Simulation summary

## t-LaVO₄, strontium substituting for lanthanum, sublattice concentration 1/6
DFT-HSE06 results
substitution energy E_sub: 5.3 eV

## ScAg5 (P4/mmm), Zn substituting for Ag (next to 9 Ag and 1 Sc), 1 in 20
DFT-PBEsol results
substitution energy E_sub: -0.1 eV